Simulation summary

monoclinic SnGeSi14 (space group Cm)
functional: r2SCAN
unit cell dimension a: 6.764 Å
unit-cell edge length b: 3.906 Å
c-axis length: 25.66 Å

ZnS (space group Cm), C substituting for S (site 4 of 5), 1 in 20
functional: r2SCAN
unit cell dimension a: 6.555 Å
unit-cell edge length b: 3.787 Å
c-axis length: 15.62 Å
average nearest-neighbor distance at the 4-coordinate dopant site: 2.064 Å
ΔV/V (per-atom volumes): -1.998 %

trigonal Cr2Ti3NbN6 (space group P3m1)
functional: r2SCAN
unit cell dimension a: 3.002 Å
c-axis length: 14.64 Å

fcc Co
functional: PBEsol
unit cell dimension a: 3.462 Å
mass density: 9.432 g/cm^3
mean nearest-neighbour (NN) spacing: 2.448 Å
mean interatomic distance between cobalt and its 12 nearest neighbouring atoms: 2.448 Å
experiment: a = 3.548 Å (α, fcc, phase not stable at room temperature, measurement temperature unclear), density = 8.8 g/cm³ (fcc, 298 K)

orthorhombic SrSn2Te3 (space group Pmc21), bismuth on the tin site (6-fold site), 1/8 substitution
functional: r2SCAN
unit cell dimension a: 4.356 Å
unit-cell edge length b: 11.91 Å
c-axis length: 7.949 Å
average nearest-neighbor distance at the 6-coordinate dopant site: 3.273 Å
ΔV/V (per-atom volumes): -0.185 %

L10 CoPt, titanium on the platinum site, 1/16 substitution
functional: r2SCAN
remark: doubtful
unit cell dimension a: 2.671 Å
c-axis length: 3.737 Å
average nearest-neighbor distance at the 12-coordinate dopant site: 2.650 Å
ΔV/V (per-atom volumes): -0.085 %

Mg6IrZn (space group I4/mmm), Cu substituting for Zn, 1 in 9
functional: r2SCAN
unit cell dimension a: 4.526 Å
c-axis length: 14.60 Å
average nearest-neighbor distance at the 8-coordinate dopant site: 2.670 Å
ΔV/V (per-atom volumes): -0.211 %

SnSe2, bismuth on the selenium site in a sheet, 1/24 substitution
functional: r2SCAN
unit cell dimension a: 3.843 Å
separation of the outermost nuclei along the surface normal: 3.575 Å
average nearest-neighbor distance at the 3-coordinate dopant site: 2.984 Å
ΔA_atom/A_atom: 0.377 %

Sr2CaI6 (space group C2/m)
functional: HSE06+D3
unit cell dimension a: 19.73 Å
unit-cell edge length b: 4.702 Å
c-axis length: 9.032 Å
mass density: 3.923 g/cm^3
mean nearest-neighbour (NN) spacing: 3.212 Å
lattice angle β of the conventional cell: 99.34 degrees

tetragonal PdPt3S4 (space group P42/m), chlorine on the sulfur site, 1/16 substitution
functional: r2SCAN
unit cell dimension a: 6.460 Å
c-axis length: 6.632 Å
average nearest-neighbor distance at the 4-coordinate dopant site: 2.446 Å
ΔV/V (per-atom volumes): 0.808 %

epsilon-FeSi, titanium on the iron site, with 25% titanium
functional: r2SCAN
unit cell dimension a: 4.539 Å
average nearest-neighbor distance at the 13-coordinate dopant site: 2.607 Å
ΔV/V (per-atom volumes): 9.543 %

Cs2NbClI5 (space group I4mm), Br substituting for Cl, 1 in 4
functional: r2SCAN
unit cell dimension a: 8.264 Å
c-axis length: 11.29 Å
average nearest-neighbor distance at the doped site: 2.562 Å
ΔV/V (per-atom volumes): 0.101 %